Calculated properties

Q: What does r2SCAN meta-GGA give for Ta2Tl in #139?
A: The enthalpy of formation is 0.34 eV atom⁻¹.

Task: estimate the rVV10 result for VSnSSe3 in #8 (remark: doubtful: it relaxed to a cell whose proportions differ from the given one's by over 8%).
Answer: enthalpy of formation -0.46 eV atom⁻¹

Q: What does DFT (PBEsol) give for SrCu2O4 in #88?
A: The enthalpy of formation is -1.34 eV atom⁻¹.

Task: estimate the DFT-LDA result for LaAlGe in I41md.
Answer: enthalpy of formation -0.75 eV atom⁻¹

Q: What does DFT (PBEsol) give for AgBSe2 in C2/m?
A: The enthalpy of formation is -0.07 eV atom⁻¹.

Q: What does vdW-DF3-opt1 give for AgAuSe2 in #12?
A: The enthalpy of formation is -0.06 eV atom⁻¹.

Task: estimate the SCAN+rVV10 result for Cs2CdSe2 in Ibam.
Answer: enthalpy of formation -1.19 eV atom⁻¹

Q: What does optB88-vdW give for In4AsPSb2 in #82?
A: The enthalpy of formation is -0.16 eV atom⁻¹.

Task: estimate the r2SCAN+D3(BJ) result for AlClI2 in #1.
Answer: enthalpy of formation -1.23 eV atom⁻¹

Task: estimate the MACE-MPA-0+D3(BJ) (machine-learned potential) result for CaRhO6I in P312.
Answer: enthalpy of formation -1.45 eV atom⁻¹

Task: estimate the SOGGA result for Li2LaBiSe4 in #10 (remark: doubtful: it includes the strain energy of another functional's geometry).
Answer: enthalpy of formation -1.17 eV atom⁻¹

Q: What does HSE06 hybrid DFT give for PbHgTeSe in #8?
A: The enthalpy of formation is -0.31 eV atom⁻¹.

Q: What does N12 give for Tl2InH3F6 in C2/m (remark: doubtful: it includes the strain energy of another functional's geometry)?
A: The enthalpy of formation is -1.74 eV atom⁻¹.

Task: estimate the HSE06 hybrid DFT result for ScPtPdIn in #216.
Answer: enthalpy of formation -1.10 eV atom⁻¹

Q: What does r2SCAN meta-GGA give for ZrIr2In in #123?
A: The enthalpy of formation is -0.65 eV atom⁻¹.

Q: What does DFT-LDA give for TaSi3CGe3 in #25?
A: The enthalpy of formation is 0.29 eV atom⁻¹.